Computed values

the reaction Ir(CH2CHCH2)3* → Ir(CH2CHCH2)2* + CH2CHCH2* on Ir(211)
functional: RPBE//rev-vdW-DF2
remark: this method puts whole depositions too far uphill
reaction energy with each species adsorbed separately: -1.72 eV

hydroxylated (101) surface of α-cristobalite SiO2, 4.9 OH nm⁻², all single silanols, reaction O-AlMe2* + H2O + H2O → O-AlMe(OH)* + CH4 + H2O (co-reactant's ligand exchange; following O-H* + AlMe3 → O-AlMe2* + CH4; the grafted Al is bonded to one O and one OH of the surface), A = 1.63 nm² per surface cell
functional: ωB97M-V//r2SCAN+rVV10 with a CCSD(T) cluster correction
remark: not checked against measurements
E_rxn (separated products vs. separated reactants): -1.58 eV
reaction energy to the adsorbed product state, referenced to the separated reactants, before desorption: -2.20 eV
total desorption energy for the two gaseous byproducts: 0.62 eV